Simulation summary

Hf3Si2 (space group P4/mbm), (001) plane strained biaxially by +1%
functional: MS-PBEl
density of states within about 0.2 eV of the Fermi energy: 0.695 states/eV per atom
strain energy: 2.458 meV atom⁻¹
mean in-plane stress (negative in compression): 2.174 GPa